Calculated properties

Calculations on VMo2C2 in R-3m with PET-OMat-S (machine-learned potential) yield a second-order elastic constant C44 of 94.06 GPa, a VRH Poisson's ratio of 0.308, a longitudinal wave velocity of the polycrystalline aggregate of 7.219 km s⁻¹, an isotropic aggregate V_S of 3.801 km s⁻¹ and a θ_D from the mean sound velocity of 566.7 K.